Calculated properties

PBEsol on r2SCAN geometries gives Rh migration by the vacancy mechanism in IrAl (Pm-3m) (on Ir's site, paired with a vacancy of Ir) (remark: not checked against measurements; an upper bound; activation energies built on it missed their lab check) an E_m (3D) of 4.83 eV and a maximum saddle-point energy of the dopant-moving jumps, with the lowest dopant–vacancy pair as zero of 4.51 eV.

LC-ωPBE-D3(BJ)/SMD//B3LYP-D4 predicts that the aqueous cleavage of the Si-F bond of Si(SiH3)3-F (a cluster model of silicon after a halogen's etch) by water (no further explicit waters, etchant at 1 mol/L, direct path with no adduct) (remark: this method missed its lab check) has a Gibbs energy change ΔG for forming the prereaction complex from the separated reactants at 25 °C of 15.0 kJ/mol, a Gibbs energy at 25 °C of the activated complex (forming Si···O, breaking Si···F, transfer of H) minus that of the isolated reactants of 129.3 kJ/mol and a ΔG(separated reactants → product complex) at 25 °C of 33.3 kJ/mol.

r2SCAN+rVV10 with HSE06 band edges gives Gd_Mo in 2H-MoSe₂ (P6₃/mmc, #194) (remark: a charge may not be stable; this method missed its lab check; 4f levels left out) a (3-/2-) charge transition level above the VBM of 1.25 eV and a (3-/2-) charge transition level below the CBM of 0.14 eV.

r2SCAN-D4/SMD//B3LYP-D4 predicts that NH₃-assisted hydrolysis of the Si–N bond in the silicon nitride cluster model Si(NHSiH₃)₂(NH₂)-NH₂ in aqueous solution (3 further explicit waters, etchant at 1 mol/L, associative path) (remark: this method missed its lab check; in ωB97M-V/SMD it lies below a neighboring minimum, so is no barrier from that side) has a Gibbs energy ΔG at 25 °C of transition state 2 (2 hydrogen transfers) referenced to infinitely separated reactants of 45.0 kJ/mol and a Gibbs free energy of TS3 (Si-N bond cleavage) relative to the separated reactants at 25 °C of 1.5 kJ/mol.

r2SCAN+rVV10 gives the reconstructed (101) surface of α-cristobalite SiO₂ with NH₂, with 4.9 HF per nm² adsorbed (1.63 nm² cell) (remark: from a provisional projection; the surface is metastable, as it has a lower form) a bond-averaged H-N ICOHP for added H atoms with N coordination number 1 of -8.71 eV and a ⟨ICOBI⟩(H–N), added H, CN_N = 1 of 0.83.

r2SCAN ΔSCF on r2SCAN+rVV10 geometries gives a Co atom (bonded to 7 C, and to Al of the surface) of intact adsorbed CoCp(CO)2 on clean (101̄0) surface of AlN (coverage 1.08 per nm²) (remark: not checked against measurements; less sure for a transition metal in a compound) a ΔE_B(Co 2p3/2) w.r.t. Co bonded to 7 C in gas-phase CpCo(CO)2 of -0.85 eV, an initial-state part of the Co 2p3/2 shift (relative to Co bonded to 7 C in gaseous CoCp(CO)2) of 0.71 eV and a final-state (screening) part of the Co 2p3/2 shift (relative to Co bonded to 7 C in gaseous CoCp(CO)2) of -1.56 eV.

PBEsol on r2SCAN geometries predicts that Snᵢ in NiSi₂ (Fm3̄m, #225) (remark: not checked against measurements; it pushes an atom of Si off its site) has a solution energy of Sn relative to bulk Sn of 5.06 eV.

r2SCAN+rVV10 gives a shorted capacitor of polar (Pca21) HfO2 (001) between Mo(110) electrodes (8 cation planes thick, bcc Mo strained to fit the film, abrupt single-domain model, polarization counted from cubic fluorite, polarized from bottom to top, with one O moved from the film's outermost layer into the electrode at the bottom interface, one per 79 Å², neutral cell, planes counted from the interface that the polarization points away from) (remark: not checked against measurements) a ΔE_band relative to E_F at cation plane no. 1 (defective − defect-free) of 0.02 eV, a ΔE_band relative to E_F at cation plane no. 2 (defective − defect-free) of -0.06 eV, a ΔE_band relative to E_F at cation plane no. 3 (defective − defect-free) of -0.07 eV, a ΔE_band relative to E_F at cation plane no. 4 (defective − defect-free) of -0.05 eV, a ΔE_band relative to E_F at cation plane no. 5 (defective − defect-free) of -0.04 eV and a ΔE_band relative to E_F at cation plane no. 6 (defective − defect-free) of -0.03 eV.